First-principles data

Calculations on Sr substituting for Rb (site 2 of 2) in Rb2ThSnS4 [P2/m] (1 in 8) with DFT (r2SCAN) yield a computed maximum gap around the Fermi energy of 1.275 eV and a computed highest occupied to lowest unoccupied eigenvalue gap of 0.000 eV. Calculations on La3Pt3InGaSn [Pm] with DFT-PBEsol yield a mean atomic volume of 22.4 Å³/atom.